Pb4SiGe3 (space group R3m, no. 160)
functional: MACE-MPA-0 (machine-learned potential)
remark: without LO-TO splitting
highest zone-center phonon frequency: 289 cm⁻¹

Na2MoBr6 (space group R-3, no. 148), -1.5% strain applied along the [11-20] axis
functional: rVV10
remark: without LO-TO splitting
highest zone-center phonon frequency: 221 cm⁻¹

In2GaAlP4 (space group P3m1), at 4 GPa
functional: PBEsol
remark: without LO-TO splitting
highest zone-center phonon frequency: 457 cm⁻¹

MoFe2InN (space group P4/mmm, no. 123)
functional: PBEsol
remark: without LO-TO splitting
highest zone-center phonon frequency: 537 cm⁻¹

RhIn2 (space group Fm-3m)
functional: r2SCAN
remark: without LO-TO splitting
highest zone-center phonon frequency: 164 cm⁻¹

InGaAlN3 (space group P3m1, no. 156)
functional: PET-MAD-S 1.6+D3(BJ) (machine-learned potential)
remark: without LO-TO splitting
highest zone-center phonon frequency: 773 cm⁻¹

Sr2Au (space group Cmce, no. 64), with the lattice vectors of Ba2Au
functional: HSE06
remark: without LO-TO splitting
highest zone-center phonon frequency: 91 cm⁻¹

Ga2Al2AsSb3 (space group P3m1, no. 156), (11-20) in-plane biaxial strain of +1%
functional: PET-MAD-S 1.6 (machine-learned potential)
remark: without LO-TO splitting
highest zone-center phonon frequency: 325 cm⁻¹

MgGeN2 (space group P63/mmc, no. 194)
functional: r2SCAN
remark: without LO-TO splitting
highest zone-center phonon frequency: 1034 cm⁻¹

Cs4RbCuO2Te (space group P4/mmm)
functional: SevenNet-0 (machine-learned potential)
remark: without LO-TO splitting
highest zone-center phonon frequency: 611 cm⁻¹

CaGa2P2O7 (space group R32, no. 155), with the lattice vectors of CaGa2As2O7
functional: PBEsol
remark: without LO-TO splitting
highest zone-center phonon frequency: 990 cm⁻¹

BaPtIn5 (space group P4/mmm)
functional: PBEsol
remark: without LO-TO splitting
highest zone-center phonon frequency: 154 cm⁻¹

MgSc2GeO6 (space group P-3m1), +0.8% biaxial strain in the (0001) plane
functional: LDA+SOC
remark: without LO-TO splitting
highest zone-center phonon frequency: 802 cm⁻¹

RaIn2H6 (space group R3m, no. 160)
functional: r2SCAN
remark: without LO-TO splitting
highest zone-center phonon frequency: 1674 cm⁻¹

BaSrSTe (space group R3m, no. 160)
functional: optB88-vdW
remark: without LO-TO splitting
highest zone-center phonon frequency: 184 cm⁻¹

TiPdGe (space group F-43m)
functional: PBEsol
remark: without LO-TO splitting
highest zone-center phonon frequency: 249 cm⁻¹

AuCuGa2O4 (space group P-6m2, no. 187), with the lattice vectors of AgCuGa2O4
functional: PBEsol
remark: without LO-TO splitting
highest zone-center phonon frequency: 724 cm⁻¹

Zn6SeSTe4 (space group I222, no. 23), (010) in-plane biaxial strain of -1.6%
functional: r2SCAN
remark: without LO-TO splitting
highest zone-center phonon frequency: 271 cm⁻¹

BaAlGaSe4 (space group Ama2), -3% uniaxial strain along [001]
functional: r2SCAN
remark: without LO-TO splitting
highest zone-center phonon frequency: 402 cm⁻¹

InGaSn2 (space group P4/mmm, no. 123)
functional: PET-MAD-S 1.6 (machine-learned potential)
remark: without LO-TO splitting
highest zone-center phonon frequency: 127 cm⁻¹

Ta4RhAu3 (space group I4/mmm, no. 139)
functional: PBEsol
remark: without LO-TO splitting
highest zone-center phonon frequency: 198 cm⁻¹

Ga3P2As (space group P3m1)
functional: PBEsol
remark: without LO-TO splitting
highest zone-center phonon frequency: 366 cm⁻¹

AgMn2InTe4 (space group I-42m, no. 121), (001) in-plane biaxial strain of -1.5%
functional: HSE06
remark: without LO-TO splitting
highest zone-center phonon frequency: 187 cm⁻¹

CsCl-type BaTe
functional: PBEsol
remark: without LO-TO splitting
highest zone-center phonon frequency: 72 cm⁻¹

CdGePAs (space group R3m, no. 160)
functional: PET-OMAD-S (machine-learned potential)
remark: without LO-TO splitting
highest zone-center phonon frequency: 372 cm⁻¹

MoGe2C3 (space group P3m1, no. 156)
functional: r2SCAN
remark: without LO-TO splitting
highest zone-center phonon frequency: 717 cm⁻¹

In6AlAs6Sb (space group R3m, no. 160)
functional: PBEsol
remark: without LO-TO splitting
highest zone-center phonon frequency: 344 cm⁻¹

Ir2RhNi (space group I-4m2)
functional: PET-OMat-S (machine-learned potential)
remark: without LO-TO splitting
highest zone-center phonon frequency: 223 cm⁻¹

NbHf5C6 (space group P-3m1, no. 164)
functional: r2SCAN
remark: without LO-TO splitting
highest zone-center phonon frequency: 710 cm⁻¹

SrLa2Se2F4 (space group I4/mmm)
functional: r²SCAN+D3(BJ)
remark: without LO-TO splitting
highest zone-center phonon frequency: 377 cm⁻¹

Sb3AlAs4 (space group P3m1)
functional: PET-OMAD-S (machine-learned potential)
remark: without LO-TO splitting
highest zone-center phonon frequency: 385 cm⁻¹

SO3 (space group P21/c, no. 14), +2.25% biaxial strain in (001), no Poisson relaxation
functional: rVV10
remark: without LO-TO splitting
highest zone-center phonon frequency: 1426 cm⁻¹